compound; space group; functional; result
F₅MoSn; C2/c; r²SCAN+U; "Sn 5s orbital occupancy per atom 1.8; mean energy of the filled tin 5s states measured from the valence band edge -3.44 eV; Sn 5p orbital occupancy per atom 0.8; mean energy of the filled tin 5p states measured from the valence band edge -4.26 eV; Mo 4d orbital occupancy per atom 3.8; mean energy of the filled molybdenum 4d states measured from the valence band edge -2.54 eV"
TiCoRuGa; F-43m; DFT (r2SCAN); "Ga 4s orbital occupancy per atom 1.2; Ga 4s-band center vs. E_F (occupied states) -7.85 eV; Ga 4p orbital occupancy per atom 2.5; Ga 4p-band center vs. E_F (occupied states) -3.95 eV"